Simulation summary

ordered In0.5Ga0.5P0.5Sb0.5 (Pmm2) by PBEsol -> Hill shear modulus 30.10 GPa, Young's modulus (Voigt–Reuss–Hill average) 76.89 GPa, Hill-averaged Poisson ratio 0.277, calculated Vickers hardness (empirical relation) 4.545 GPa, longitudinal wave speed c_L in a polycrystal 4.327 km s⁻¹, transverse acoustic velocity v_T in polycrystalline form 2.402 km s⁻¹
W4SSe7 (P3m1) by GFN1-xTB (tight binding) -> electron effective mass m* 0.69 m0
TaNb2CN2 (P-6m2) by PBE -> density of states within about 0.2 eV of the Fermi energy 0.423 states/eV per atom
CdZn2O3 (R3), under 5 GPa pressure by PBEsol -> volume per atom 12.7 Å³/atom